Calculated properties

Q: What does r²SCAN give for Ga4Rh3Ni (Fmmm, No. 69)?
A: The Ni 3d PDOS at E_F (states/eV/Ni atom) is 0.52, the Rh 4d PDOS at E_F (states/eV/Rh atom) is 0.44, the Ga 4s PDOS at E_F (states/eV/Ga atom) is 0.047 and the Ga 4p PDOS at E_F (states/eV/Ga atom) is 0.19.